First-principles data

With r2SCAN, we obtain for MnTe (P63/mmc) (at 2 GPa) a net magnetic moment of 0.0 μB/atom.

With PBEsol, we obtain for Ti2CrN3 (P-3m1) (+4.5% uniaxial strain parallel to [0001]) a net magnetic moment of 0.4 μB/atom.

With PBE, we obtain for Mn2BiI (P3m1) a net magnetic moment of 0.0 μB/atom.

Calculations on Ce2NAs (P3m1) with WC yield a net magnetic moment of 0.5 μB/atom.

Calculations on MnPS3 (manganese phosphorus trisulfide) (C2/m) (biaxial ε∥ = +2%, (001) plane) with AM05 yield a net magnetic moment of 0.0 μB/atom.

With PBE, we obtain for BaSrRu2O6 (Amm2) a net magnetic moment of 0.1 μB/atom.

Calculations on Cr3FeO6 (R3) with mBJ yield a net magnetic moment of 0.2 μB/atom.

Calculations on PbSrRu2O6 (Imm2) with revPBE yield a net magnetic moment of 0.4 μB/atom.